Si: silicon with 3 B added and 4 Si removed, in charge state −2, structure fad0c8 by PBEsol → E$_{rel}$ (start = 0) -0.48 eV